Computed values

| Formula | Symmetry | System | expt. | Functional | Remark | Result |
|---|---|---|---|---|---|---|
| Zr7Pt10 | Cmce | (112) surface | - | DFT (r2SCAN) | - | surface formation energy 1.94 J/m² |
| Ge3Si13 | #1 | - | - | hybrid DFT (HSE06) | - | computed lowest direct bandgap 1.42 eV; computed E_g^SOC 1.07 eV |
| Cu2Pt3(001) surface | #139 | - | - | DFT (r2SCAN) | - | surface formation energy 2.00 J/m² |
| Zr31SiN32 | Pm-3m | - | - | DFT (r2SCAN) | - | lowest Γ-point optical vibrational wavenumber -115 1/cm; maximum phonon frequency ω_max at the Gamma point (no NAC) 545 1/cm |
| YCr2Si2C | P4/mmm | - | - | DFT (r2SCAN) | - | theoretical density 5.20 g/cm3; formation energy with respect to competing phases 21 meV/atom; E_coh 5.13 eV atom⁻¹; density of states at the Fermi energy 0.43 per eV per atom |
| Sn3BaO4 | #164 | - | - | DFT (r2SCAN) | - | bulk elastic modulus 20 GPa |
| Al4Ag8Pr | #139 | - | - | DFT (r2SCAN) | - | elastic shear modulus 33 GPa; Young modulus 88 GPa |
| Ga3Sr3SbSi2O14 | #150 | start: r²SCAN | - | GW (G₀W₀@r2SCAN) | - | computed band gap E_g 6.54 eV |
| In2Ag2Se3S | #5 | point defect Be_i | - | a hydrogen-like model (on r2SCAN+rVV10's band mass) | a hydrogen-like estimate | donor energy level below the bottom of the conduction band 0.01 eV; trap depth of the deepest defect level, relative to the nearest band edge 0.05 eV |
| SnIn4CoLu | #123 | - | - | r2SCAN+rVV10 | - | site magnetic moment (max.) 0.91 μ_B; volume magnetization μ_0M 0.00 T; magnitude of the spin polarization at the Fermi level 0.00 %; energy gain of the FM state over the most stable alternative spin configuration -13 meV per magnetic atom |
| PdY3 | #62 | point defect H_i | - | DFT (r2SCAN) | - | E_b of one added H atom 0.98 eV; effective volume of one added hydrogen atom 1.9 Å³; change in total magnetization of the cell upon insertion of one H atom -0.88 μ_B |
| Mo5Ta4Hf | #123 | - | - | DFT (r2SCAN) | - | theoretical density 13.56 g/cm3; formation energy with respect to competing phases 41 meV/atom; E_coh 6.78 eV atom⁻¹; density of states at the Fermi energy 0.88 per eV per atom |
| Zn3Ag2Pr(10-10) surface | #191 | - | - | RPBE | - | DFT (RPBE) adsorption energy for O* -2.08 eV |
| Ca3Ni4MnS8O32(001) surface | #12 | - | - | r2SCAN+U | - | surface formation energy 0.63 J/m² |
| LaPd2Au | P4/mmm | (221) surface | - | DFT (r2SCAN) | - | work function Φ 3.64 eV |
| FeCs2O4 | #62 | - | - | DFT (r2SCAN) | - | mean atomic volume 21.0 Å³/atom |
| AlInN2(11-20) surface | #156 | - | - | DFT (r2SCAN) | - | surface formation energy 1.49 J/m² |
| CuGeAsS | #160 | - | - | r2SCAN+rVV10 | - | elongation of the equilibrium crystal shape 1; flatness of the crystal's equilibrium form 1.43; surface area fraction of the dominant form on the equilibrium crystal shape 35 %; weighted surface energy of the Wulff shape 0.69 J/m²; formation energy at a particle size of 5 nm -0.148 eV atom⁻¹; sphericity of the Wulff shape 0.90 |
| NiAl15Ge16O48 | C2 | - | - | DFT (r2SCAN) | - | net spin moment 0.01 μ_B/atom |
| 2-MnP4 | P-1 | - | density = 4.065 g/cm³ (triclinic 2-layer (2L), 298 K, X-ray density) | DFT (r2SCAN) | - | theoretical density 4.10 g/cm3; formation energy with respect to competing phases -69 meV/atom; E_coh 3.70 eV atom⁻¹ |
| Ni12La18O41 | #8 | point defect Mg_i | - | DFT (r2SCAN) | - | E_b of one added Mg atom 0.27 eV; insertion voltage for a single Mg atom 0.14 V; effective volume of one added magnesium atom 29.9 Å³; change in total magnetization of the cell upon insertion of one Mg atom 0.00 μ_B |
| Zr3Cs2Te6 | #12 | - | - | DFT (r2SCAN) | - | theoretical density 5.31 g/cm3; formation energy with respect to competing phases 14 meV/atom; E_coh 4.10 eV atom⁻¹; density of states at the Fermi energy 0.47 per eV per atom |
| wurtsalt ZrZnN2 | #156 | - | - | GLLB-SC | - | computed GLLB-SC direct–fundamental gap difference 0.15 eV |
| CuCdAlTe3 | Cm | (11-2) surface | - | DFT (r2SCAN) | - | surface formation energy 0.38 J/m² |
| Zr6ON2(120) surface | #58 | - | - | DFT (r2SCAN) | - | work function Φ 3.75 eV |
| Tl2ErCl5 | Pnma | - | - | hybrid DFT (HSE06) | 4f levels left out | computed lowest direct bandgap 4.50 eV; computed E_g^SOC 4.19 eV |
| hcp Cd | P63/mmc | - | density = 8.7 g/cm³ (hcp) | DFT (PBEsol) | - | theoretical density 8.93 g/cm3; formation energy with respect to competing phases 0 meV/atom; density of states at the Fermi energy 0.23 per eV per atom |
| arsenopyrite-type RuSbTe | #14 | - | - | r2SCANh | - | mean atomic volume 22.0 Å³/atom |
| Sn9Pd13 | #152 | - | - | DFT (r2SCAN) | - | elastic shear modulus 37 GPa; Young modulus 102 GPa |
| Ti2P | #189 | - | - | DFT (r2SCAN) | - | elastic shear modulus 94 GPa; Young modulus 238 GPa |
| AlGa7Ag8O16 | #1 | - | - | r2SCANh | - | E_form -1.45 eV atom⁻¹ |
| USc3N4 | #65 | - | - | DFT (r2SCAN) | - | elastic shear modulus 133 GPa; Young modulus 327 GPa |